Simulation summary

## WZ Zn0.67Mg0.33O(0001) between N-terminated MoN(0001) plates with no voltage across them, 8 cation planes thick, ordered alloy with zigzag chains of the rarer cation, NiAs-type MoN strained to fit the film, abrupt single-domain model
r2SCAN+rVV10 results
remark: not checked against measurements
bulk ⟨Δz⟩ (mean out-of-plane polar cation–anion offset): 0.61 Å

## amorphous phase of In-Ga-Zn-O with 2:3:1 cation stoichiometry, In atom (bonded to 5 O at 2.10 to 2.22 Å), defect-free, quenched sample 7
r2SCAN with semicore states results
remark: such values missed their lab check, which had only other elements; a learned potential made the glass
¹¹⁵In quadrupole coupling C_Q (eQV_zz/h): 206 MHz